DFT results

At the DFT (PBEsol) level, a Li atom occupying a Cu lattice site (LiCu) (site 1 of 2) in ordered Cu3In0.5Ga0.5 (P-6m2) (site fraction 1/36) shows a density of states within about 0.4 eV of the Fermi level of 0.299 states/eV per atom.

According to r2SCAN+SOC, a Bi atom occupying a Nb lattice site (BiNb) (site 1 of 2) in HfZrNb2N4 (P3m1) (site fraction 1/8) (remark: doubtful: it includes the strain energy of another functional's geometry) has a substitution energy of 6.92 eV.

At the DFT (PBEsol) level, the (010) face of strontium peroxide (Immm) (10.9-Å-thick slab) shows a computed band gap of 1.36 eV.

According to SevenNet-l3i5 (machine-learned potential), the (11-20) face of Mo2Ru4CuAl (R-3m) (8.5-Å-thick slab) has a surface energy of 2.06 J/m2.

At the LAK level, a neutral F vacancy (VF) in YLuF6 (Fm-3m) (32-atom host supercell) (remark: doubtful) shows a net spin moment of the cell of 0.000 μB and a largest spin moment on one atom of 0.000 μB.

According to DFT (r2SCAN), the (101) face of MnFe2F8 (I-42m) (13.0-Å-thick slab) (remark: not the ground state) has a largest spin moment on one atom of 4.453 μB.

At the HLE17 level, OsRuP4 (P2/m) shows a hole mass (harmonic mean over directions) of 0.329 m_e.

According to hybrid DFT (HSE06), an O atom occupying a N lattice site (ON) (site 5 of 7) in Sc4InGa2N7 (I4mm) (x_O = 7.14%) has a computed widest gap near the Fermi level of 1.060 eV and a computed gap between filled and empty levels of 0.000 eV.

According to hybrid DFT (HSE06), Ba3Fe2InO9 (P-3m1) has a largest spin moment on one atom of 3.423 μB.

According to hybrid DFT (HSE06), K2TiF5 (Immm) has a volume of 17.4 Å³/atom.

At the SevenNet-l3i5 (machine-learned potential) level, the (10-10) face of Y2CuAl3 (P63/mmc) (9.5-Å-thick slab) shows a surface energy of 0.89 J/m2.

At the hybrid DFT (HSE06) level, Sr3GeO (Imma) shows a hole mass (harmonic mean over directions) of 0.118 m_e.